{"formula": "V₂Re", "sg": "P-3m1, No. 164", "xc": "r2SCAN", "net magnetization [μ_B/atom]": 0.0}